First-principles data

| Formula | Symmetry | System | Theory | Remark | ⁷³Ge Fermi contact hyperfine interaction [MHz] | ⁷³Ge axial hyperfine parameter b (defined by A∥ = a + 2b) [MHz] |
|---|---|---|---|---|---|---|
| alpha-Ge | - | vacancy neighboring F at an interstitial site, at the measured lattice, charge 0, spin 1/2, about Cs symmetry, nucleus: Ge with 4 Ge at 2.43 to 2.45 Å, 2.43 Å from the atom with the most spin | PBEsol on HSE06 geometries | sensitive to the k-mesh; the isotropic part lacks core polarization | -10.2 | -2.07 |
| rutile GeO2 | P42/mnm | Pt replacing Ge, charge +1, spin 1/2, about D2h symmetry, nucleus: Ge with 6 O at 1.85 to 1.92 Å, 2.94 Å from the atom with the most spin, mean of 2 alike | PBEsol on HSE06 geometries | the isotropic part lacks core polarization | 2.57 | -0.02 |